amorphous In-Ga-Zn-O (In:Ga:Zn = 1:1:2), In atom (bonded to 5 O; 2.85 Å from the defect) at interstitial H (charge -1; as a hydroxyl; nearest metals In at 2.5 Å, In at 2.6 Å, Zn at 2.6 Å, Zn at 2.8 Å and In at 2.9 Å) by LAK on r²SCAN geometries (remark: such values missed their lab check, which had only other elements; a learned potential made the glass; metals trap two of the electrons, and in HSE06 such forms are almost never as stable as charge +1) -> ¹¹⁵In nuclear quadrupole coupling constant (C_Q) -338 MHz
cubic RuAl (No. 221), Mo dopant on an Al site by PBEsol on r²SCAN geometries (remark: not checked against measurements) -> E_sol(Mo), μ_Mo = E_bulk(Mo), μ_Al = E_bulk(Al) 0.64 eV
amorphous Ta2O5 with 4.7 OH per nm², reaction O-H* + Hf(NMe2)4 → O-Hf(NMe2)3* + HNMe2 (Hf(NMe2)4 = tetrakis(dimethylamido)hafnium), 1.27 nm² cell, gas at 10 Pa by transition-state theory on ωB97M-V//r²SCAN+rVV10 (remark: r2SCAN+rVV10 missed its lab check on sticking probabilities; an upper limit; no saddle was found; one patch of a glass that a learned potential made; the slab has a lower form; with estimated vibrations) -> log10 of the net rate per site in s⁻¹ at 150 °C, ignoring competing reactions 4.1, log10 of the net rate per site in s⁻¹ at 250 °C, ignoring competing reactions 4.1, log10 of the net rate per site in s⁻¹ at 350 °C, ignoring competing reactions 4.0, log10 of the net rate per site in s⁻¹ at 450 °C, ignoring competing reactions 4.0
the reaction cyclo[C(CH2)CHCHCHCH]* → cyclo[C(CH)CHCHCHCH]* + H* on Rh(111) by harmonic transition-state theory on RPBE//rev-vdW-DF2 -> base-10 logarithm of the forward reaction rate constant in s⁻¹ at 200 °C 2.9, base-10 logarithm of the forward reaction rate constant in s⁻¹ at 300 °C 4.7, base-10 logarithm of the forward reaction rate constant in s⁻¹ at 400 °C 5.9, log10 of the backward rate constant in site⁻¹ s⁻¹ at 300 °C and unit coverages 8.7, log₁₀ of the surface reaction probability per collision from the gas phase at 300 °C 0.0